DFT results

## CrTiSe2 (P-31m, trigonal)
TM results
remark: doubtful: the cell and its end members may not have kept one structure
formation energy referenced to the P63/mmc phases of TiSe and CrSe: 32.82 meV atom⁻¹